Simulation summary

We ran RPBE on r2SCAN geometries on Ga on Ta's site in amorphous TaC (mean over sites) (remark: not checked against measurements; a learned potential made the glass; some hops end in hardly any well; some hops differ from the host atom's; other atoms move most in some hops; some hops don't start from their lowest state; only 2 sites gave a value; sites were chosen for an easy hop of the host's atom) and found that its excess activation energy of vacancy-mediated hopping over Ta's own (hop barrier difference less vacancy binding) is -1.71 eV.
We ran DFT-r2SCAN on a palladium substitutional in c-Si (remark: may be far off, from a poor partition) and found that its QTAIM charge of the Pd atom with the defect in the +2 charge state is -0.82 e and its QTAIM charge of the Pd atom with the defect in the +1 charge state is -0.91 e.
We ran DFT-r2SCAN on Fd-3m diamond doped to a level of 2.8×10²¹/cm³ by replacing 1.56% of its C with Sb (periodic array of neutral dopants, at the undoped r2SCAN lattice) (remark: not checked against measurements) and found that its change in Fermi level penetration into the conduction band caused by the spin–orbit interaction (undoped host, rigid-band model, matched electron concentration) is 0.000 eV.
When a complex of gallium-site lithium and nitrogen-site sulfur in wurtzite GaN (charge 0, spin 1/2, about Cs symmetry, nucleus: Ga with 4 N at 1.94 to 1.95 Å, 3.52 Å from the atom with the most spin) is calculated with DD-PBE0 on HSE06 geometries, the ⁶⁹Ga nuclear quadrupole coupling eQV_zz/h is 1.91 MHz and the integrated spin magnetization in the atom's Voronoi volume is -0.002 electrons.
When Al on Zn's site next to Cu on Zn's site in wurtzite ZnO (P63mc) (charge +1, Cs symmetry, local vibrational mode: the 6th highest of 7, in a phonon gap) is calculated with DFT-r2SCAN (remark: its lab check passed, but had no case like this), the wave number within the harmonic approximation is 310 cm⁻¹.
When Ru-site W in amorphous Ru₅₀Ti₅₀ (mean over sites) is calculated with DFT-r2SCAN (remark: not checked against measurements; a learned potential made the glass), the substitution energy relative to bulk W and bulk Ru is 1.17 eV.
We ran r2SCAN+rVV10 on the band of the antisymmetric N-C stretch of CH3 bonded to N (mixed with the rock of CH3 bonded to N; one mode per cell) at the reacting site after the step SiMe3(NMe2) → SiMe3* + NMe2* on Mo(110) (clean) (1.1 nm² cell) (remark: such values missed their lab check in r2SCAN+rVV10; the product may have lower forms) and found that its wave number (harmonic) is 1107 cm⁻¹.
When an O atom (bonded to 1 In and 3 Zn; 3.11 Å from the defect) at an O vacancy (charge +2; the missing O was bonded to 1 In and 3 Zn; nearest metals Zn at 2.0 Å, Zn at 2.2 Å, Zn at 2.5 Å, In at 2.6 Å and In at 3.3 Å) in amorphous In-Zn mixed oxide with a molar In-to-Zn ratio of 1:5 is calculated with DFT-r2SCAN (remark: not checked against measurements; a learned potential made the glass; without the cell's charged background, about 0.2 eV higher per unit of positive charge; with the core hole its sign may differ), the initial-state ΔBE(O 1s) vs. the O mean in the defect-free film is 0.21 eV and the initial-state O 1s core-level binding energy shift relative to the same atom in the defect-free structure is 0.15 eV.
When a free-standing (110) slab, 1.7 nm thick, of AuAl₂ intermetallic (Fm3̄m) (8 atomic layers, 300 K, current along [001]) is calculated with RPBE on rescaled r2SCAN geometries (remark: not checked against measurements), the Sharvin conductance per unit width is 14.3 G₀/nm, the ballistic electrical conductance divided by cross-section area is 0.643 ×10¹⁵ S/m², the ballistic conductance per unit area relative to bulk is 0.884 and the σ/σ_bulk in the constant relaxation time approximation with τ = τ_bulk is 0.653.
We ran DFT-HSE06 on interstitial H in the near-interface region of a pseudomorphic In₀.₅Ga₀.₅P/GaAs(001) heterostructure (5.3 Å into the In0.5Ga0.5P from interface 1, bonded to 1 P at charge +1, bonded to 1 Ga at charge -1) (remark: one site in one model; its depth differs with its charge) and found that its net spin magnetic moment in charge state +1 is 0.00 Bohr magnetons, its shortest interatomic distance from the H atom to a bonded neighbour, P, charge state +1 is 1.418 Å and its intrinsic atomic orbital (IAO) partial charge of H in charge state +1 is -0.02 e.
We ran dielectric-dependent r2SCAN hybrid on r2SCAN geometries on P on S's site at the Zn core of the 30° Shockley partial in ZnS (F-43m) (Burgers vector 1/6⟨112⟩, line along ⟨110⟩, glide plane (111), core structure: glide set, unreconstructed, one defect per 15.2 Å of line) (remark: the same calculation in r2SCAN missed its lab check in Si; includes the potential of a charged line, which depends on the cell) and found that its segregation energy to the dislocation for charge state -1, sign chosen so that positive means attraction is 0.89 eV.
We ran rev-vdW-DF2//r2SCAN+rVV10 on the reaction O-H* + Ti(OiPr)4 → O-Ti(OiPr)3* + iPrOH (first ligand exchange) on chlorinated α-Al2O3(0001), with 5.1 terminal Cl and 5.1 bridging OH per nm² (1.37 nm² cell) (remark: r2SCAN+rVV10 missed its lab check on barriers; a higher saddle may lie on the way; a lower path may exist; the saddle covers only a later part of the step) and found that its E_a (relative to an intermediate) is 3.40 eV and its transition state energy with respect to the isolated reactants is 1.68 eV.